Computed values

compound & space group & functional & result \\
\hline
Hf3Ti2Rh3 & Immm & r²SCAN & electrons per atom (filled shells, Hf 5d) 2.9; band centre from the Fermi level (filled shells, Hf 5d) -3.00 eV; electrons per atom (filled shells, Ti 3d) 2.9; band centre from the Fermi level (filled shells, Ti 3d) -1.41 eV; electrons per atom (filled shells, Rh 4d) 8.3; band centre from the Fermi level (filled shells, Rh 4d) -3.48 eV \\
Co13Zn3 & Amm2 & r²SCAN & electrons per atom (filled shells, Co 3d) 7.8; band centre from the Fermi level (filled shells, Co 3d) -3.12 eV; electrons per atom (filled shells, Zn 3d) 10; band centre from the Fermi level (filled shells, Zn 3d) -7.73 eV \\
AgCuScSe3 & Cmcm & r2SCAN+rVV10 & electrons per atom (filled shells, Ag 4d) 9.8; band centre from the Fermi level (filled shells, Ag 4d) -3.44 eV; electrons per atom (filled shells, Cu 3d) 9.6; band centre from the Fermi level (filled shells, Cu 3d) -2.58 eV; electrons per atom (filled shells, Sc 3d) 1.8; electrons per atom (filled shells, Se 4p) 4.7 \\
BaAgAs2 & Cmcm & r2SCAN+rVV10 & electrons per atom (filled shells, As 4p) 4.0; band centre from the Fermi level (filled shells, As 4p) -2.77 eV \\
C12H15N3S2 & Cc & r2SCAN+rVV10 & electrons per atom (filled shells, C 2p) 2.8; band centre from the valence band top (filled shells, C 2p) -5.04 eV; electrons per atom (filled shells, H 1s) 0.7; band centre from the valence band top (filled shells, H 1s) -5.29 eV; electrons per atom (filled shells, N 2p) 3.5; band centre from the valence band top (filled shells, N 2p) -4.74 eV \\
CaPd3B & P21/m & r²SCAN & electrons per atom (filled shells, Pd 4d) 9.3; band centre from the Fermi level (filled shells, Pd 4d) -3.39 eV; electrons per atom (filled shells, B 2p) 2.4; band centre from the Fermi level (filled shells, B 2p) -4.47 eV \\
FeTiF6 & Immm & r2SCAN+U & electrons per atom (filled shells, Fe 3d) 6.1; band centre from the valence band top (filled shells, Fe 3d) -3.48 eV; electrons per atom (filled shells, Ti 3d) 1.7; band centre from the valence band top (filled shells, Ti 3d) -6.51 eV; electrons per atom (filled shells, F 2p) 5.6; band centre from the valence band top (filled shells, F 2p) -5.42 eV \\
RbBa2ReN4 & P21 & r²SCAN & electrons per atom (filled shells, N 2p) 4.3; band centre from the valence band top (filled shells, N 2p) -1.70 eV \\